First-principles data

With PBEsol ΔSCF on r2SCAN+rVV10 geometries, we obtain for a surface Ga atom (bonded to 3 N, and to Cl of the adsorbate; 0.2 Å below the adsorbate-free surface's top heavy atom; one of 3 alike) beside reacted Si2Cl6 (split into Cl4Si2 (on Ga and N) and 2 × Cl (on Ga)) on bare GaN(10-10) (coverage 1.01 per nm²) (remark: its lab check passed, but had no case like this; its calibration, in a metal, may not carry over; other products may be lower) a BE(Ga 2p3/2) relative to E_vac of the surface prior to adsorption (single-line experimental calibration) of 1121.91 eV.